Computed values

r²SCAN with semicore states gives an O atom (bonded to 1 In, 1 Ga and 2 Zn at 1.87 to 2.18 Å) in amorphous InGaZnO4 (defect-free, quenched sample 5) (remark: such values missed their lab check; a learned potential made the glass) a nuclear quadrupole coupling constant C_Q of ¹⁷O of -1.77 MHz.